Computed values

Calculations on Cs2Ge2SiO7 in #5 with DFT-HSE06 yield a calculated minimum direct band gap of 5.24 eV.

Calculations on Ba2MgO3 in #71 with DFT-HSE06 yield a calculated minimum direct band gap of 3.06 eV.

Calculations on Na2GeTeO6 in #146 with DFT-r2SCAN yield a shear modulus of 49 GPa and a Young's modulus (Y) of 126 GPa.

When Y2O3 (Ia-3) is measured, the bulk modulus is 145 GPa. Calculations on C-type Y2O3 with DFT-r2SCAN yield a K0 of 149 GPa.

Calculations on KPb4(AsO4)3 in #173 with r2SCAN+rVV10 yield a ΔHf of -1.57 eV/atom.

With DFT-r2SCAN, we obtain for the (101) surface of Tm3Bi13O24 in P1 a surface energy σ of 0.51 J/m².

With DFT-r2SCAN, we obtain for BaPbAlSbO6(311) in #216 a surface energy σ of 1.11 J/m².

When Mg3As2 (Mn2O3 type, Ia-3) is measured, the density is 3.148 g/cm³. With r2SCAN+rVV10, we obtain for anti-bixbyite Mg3As2 (NSP calculation) a mass per unit volume of 3.16 g/cm^3 and a cohesive energy per atom of 3.09 eV/atom.